r2SCAN meta-GGA run on Na3TmHg2Pb2 in R-3m finished: density = 8.49 g cm⁻³, density of states at the Fermi energy = 0.494 per eV per atom
r2SCAN+rVV10 run on CsTaB6O12 in No. 167 finished: density = 4.06 g cm⁻³, energy above the lowest-energy combination of other phases = 26 meV per atom, E_coh = 6.76 eV/atom
r2SCAN meta-GGA run on HgCd3P2I2 in No. 4 finished: density = 5.37 g cm⁻³, energy above the lowest-energy combination of other phases = -6 meV per atom, E_coh = 2.00 eV/atom
r2SCAN meta-GGA run on Sc2CuBe3 in R-3m finished: density = 3.76 g cm⁻³, energy above the lowest-energy combination of other phases = 60 meV per atom, E_coh = 4.05 eV/atom, density of states at the Fermi energy = 0.34 per eV per atom
r2SCAN+D4 run on α-GeSe in No. 62 finished: density = 5.22 g cm⁻³, energy above the lowest-energy combination of other phases = 18 meV per atom [lab value: density = 5.52 g/cm³ (orthorhombic)]
r2SCAN meta-GGA run on Mg2HfTl in P4/mmm finished: density = 8.46 g cm⁻³, energy above the lowest-energy combination of other phases = 28 meV per atom, E_coh = 2.99 eV/atom, density of states at the Fermi energy = 0.41 per eV per atom
r2SCAN meta-GGA run on Lu2Fe2Ge2C in No. 12 finished: density = 9.34 g cm⁻³, E_coh = 5.31 eV/atom, density of states at the Fermi energy = 0.43 per eV per atom
GGA-PBE run on LuInGa2 in P4/mmm finished: density = 8.60 g cm⁻³, energy above the lowest-energy combination of other phases = 27 meV per atom, E_coh = 3.33 eV/atom, density of states at the Fermi energy = 0.38 per eV per atom